Simulation summary

r2SCAN on HSE06 geometries run on m-HfO2, Mg–W complex (Mg_Hf–W_Hf), charge +1, spin 1/2, about C1 symmetry, nucleus: O with 3 Hf at 2.04 to 2.18 Å, 2.75 Å from the atom with the most spin (remark: this charge is never the stable one) finished: CQ(¹⁷O) = 1.16 MHz, N↑ − N↓ in the atom's Voronoi cell = 0.053 electrons